Calculated properties

compound, symmetry, system, theory, remark, result
Fe2Pd8Ga, C2/m, -, vdW-DF, -, net spin moment 0.71 μB per atom
monoclinic Cu2MgS2Se2Si, "C2, #5", -, r2SCAN meta-GGA, without LO-TO splitting, top zone-centre optical mode 485 1/cm
Ba2Pd6GeAs, R-3m, -, DFT (PBEsol), -, elastic stiffness c33 129.7 GPa; elastic stiffness c44 20.87 GPa; Poisson's ratio (Hill) 0.377; longitudinal sound velocity v_l (polycrystalline) 3.987 km s⁻¹; aggregate shear-wave velocity V_S 1.771 km s⁻¹; Debye temperature from elastic wave velocities 215.1 K
monoclinic CN4OZr6, "C2, #5", biaxially strained by -1.5% in the (001) plane, r2SCAN meta-GGA, -, lattice parameter a 5.557 Å; b-axis lattice constant 9.645 Å; cell parameter along the c axis 5.699 Å; crystallographic density D_x 7.255 g/cm3; average nearest-neighbour interatomic distance 2.242 Å; minimum first-shell distance around C 2.222 Å
Fe2Pd3Ni3, Pmmm, -, GAM, -, net spin moment 1.20 μB per atom
tetragonal Ir2Ti, "I4_1/amd, #141", -, r2SCAN meta-GGA, -, N(E) within ~0.4 eV of E_F 0.629 states/eV per atom
C2F6Se, P21/m, at 4.5 GPa, mBEEF, -, computed electronic band gap 3.46 eV
trigonal F6FePt, "P-31c, #163", "spin-polarized, FM", DFT (PBEsol), -, lattice parameter a 4.948 Å; cell parameter along the c axis 9.298 Å; crystallographic density D_x 6.147 g/cm3; average nearest-neighbour interatomic distance 1.966 Å